Computed values

* orthorhombic Mg3Hf2TiIr3Al3 in Imm2, under biaxial strain of +1.5% in the (001) plane: DFT-r2SCAN low-frequency dielectric constant 35.9